First-principles data

amorphous HfO2 bearing 6.7 fluorine atoms per square nanometer, surface Hf atom (bonded to 5 O and F, and to Cl of the adsorbate; 3.4 Å below the adsorbate-free surface's top heavy atom) beside intact adsorbed ZrCl4, coverage = 0.84/nm2 by HSE06 ΔSCF on r2SCAN+rVV10 geometries (remark: its lab check passed, but had no case like this; one small patch, and a learned potential made the glass; the surface is metastable, as it has a lower form; its calibration, in a metal, may not carry over; a bond of the surface opens; less sure for a transition metal in a compound) => Hf 4f7/2 binding energy (referenced to the vacuum level of the adsorbate-free surface, calibrated to one measured line) 22.50 eV
Mo(110) (clean surface), Hf atom (bonded to 4 O, and to Mo of the surface) of intact adsorbed Hf(OEt)4, coverage = 0.65/nm2 by RPBE ΔSCF on r2SCAN+rVV10 geometries (remark: its lab check passed, but had no case like this; its calibration, in a metal, may not carry over; less sure for a transition metal in a compound) => Hf 4f7/2 BE (vs. E_F, one-point calibration to experiment) 15.10 eV